Calculated properties

one Mn atom on free-standing monolayer 1H-WS2 with two neighbouring empty S columns, where it lands, in a periodic sheet of 77 atoms by r2SCAN+rVV10 → highest occupied level relative to vacuum on the atom side -5.36 eV, LUMO energy referenced to vacuum at the atom-bearing face -4.65 eV
isolated Ag atom on defective free-standing ML 1H-MoS2 (one V_S, upper S sublayer), where it lands from above, in a periodic sheet of 80 atoms by HSE06+rVV10 on r2SCAN+rVV10 geometries → highest occupied level relative to vacuum on the atom side -5.44 eV, LUMO energy referenced to vacuum at the atom-bearing face -4.53 eV
single W atom on freestanding pristine monolayer GaSe, where it lands, in a periodic sheet of 64 atoms by r2SCAN+rVV10 → highest occupied level relative to vacuum on the atom side -4.60 eV, LUMO energy referenced to vacuum at the atom-bearing face -3.62 eV
single Sb atom on freestanding pristine monolayer GaS, where it lands, in a periodic sheet of 64 atoms by HSE06+rVV10 on r2SCAN+rVV10 geometries → highest occupied level relative to vacuum on the atom side -5.89 eV, LUMO energy referenced to vacuum at the atom-bearing face -3.65 eV